Computed values

Crystal & System & Method & Remark & Quadrupole coupling C_Q of ¹⁷O [MHz] \\
\hline
low-density non-crystalline InGaZnO$_4$ (mass density 5.24 g/cm³) & O atom (bonded to 1 In, 2 Ga and 1 Zn; 3.12 Å from the defect) at an O vacancy holding one H (charge -1; as H on metal; the missing O was bonded to 1 In, 1 Ga and 1 Zn; nearest metals Zn at 1.6 Å, Ga at 2.1 Å, In at 2.7 Å, In at 3.6 Å and In at 3.7 Å) & HSE06 on r2SCAN geometries & such values missed their lab check; a learned potential made the glass; metals trap two of the electrons, and in HSE06 such forms are almost never as stable as charge +1; includes a lasting rearrangement of the glass & 2.45 \\